Calculated properties

compound & space group & case & functional & result \\
\hline
IrCoNiSi6 & I4mm & at 6 GPa & optB88-vdW & electronic density of states near the Fermi level (within about 0.2 eV) 0.294 states/eV per atom \\
tetragonal strontium zirconium titanium oxide (Sr$_2$ZrTiO$_6$) & I4/m, tetragonal & +1.5% biaxial strain in the (100) plane & rigid-ion Morse (force field) & V/N 13.3 Å³ per atom \\